Simulation summary

| formula | space group | case | functional | density of states within about 0.4 eV of the Fermi level [states/eV per atom] |
|---|---|---|---|---|
| Ba$_2$PtZn$_2$ | C2/m | Au replacing Pt, 1 in 6 | GGA-PBEsol | 0.641 |
| MoPtNi$_2$ | I4/mmm | neutral vacancy on the Ni sublattice, 32-atom cell | HSE | 0.544 |
| MoRh$_4$Pt$_4$ | I4/mmm | neutral vacancy on the Pt sublattice, 27-atom cell | GGA-PBEsol | 0.955 |
| Ti$_2$Al | P$\bar{6}$2m | neutral Ti on the Al site, 36-atom cell | HSE | 0.422 |
| L12 TaCo$_3$ | - | Ca replacing Ta, 1 in 8 | r²SCAN+rVV10 | 0.923 |
| WC-type niobium nitride | P$\bar{6}$m2 | - | LDA (VWN) | 0.165 |
| Ca$_2$Pt$_4$Zn$_3$Ga | P$\bar{4}$m2 | neutral vacancy on the Pt sublattice (site 2 of 3), 30-atom cell | r²SCAN | 0.335 |
| TaW$_3$S$_5$Se$_3$ | Pm | neutral vacancy on the S sublattice (site 2 of 5), 24-atom cell | LDA | 0.308 |